Computed values

Within r2SCAN on HSE06 geometries, the carbon–magnesium complex (C<sub>O</sub>–Mg<sub>Hf</sub>) in HfZrO<sub>4</sub> (Pc) (polar orthorhombic phase, Hf and Zr in alternate (001) planes, charge -1, spin 1/2, on the O site with 2 Hf and 1 Zr at a mean 2.11 Å, about C1 symmetry, nucleus: O with 2 Hf at 2.06 to 2.38 Å and 2 Zr at 2.14 to 2.18 Å, 2.51 Å from the atom with the most spin) is found to have an oxygen-17 quadrupole coupling constant (QCC) of -1.24 MHz and a Voronoi atomic spin population ρ of 0.042 electrons.

A technetium atom occupying an aluminum lattice site (Tc<sub>Al</sub>) in alpha-Al<sub>2</sub>O<sub>3</sub> (charge +3, spin 1/2, about C1 symmetry, nucleus: O with 1 Tc at 1.85 Å and 3 Al at 1.93 to 2.13 Å, 1.85 Å from the atom with the most spin) was studied in hybrid DFT (HSE06) (remark: the sign means little, as η is near 1), where its oxygen-17 quadrupole coupling constant (QCC) equals 3.42 MHz and its asymmetry of the EFG tensor equals 0.92.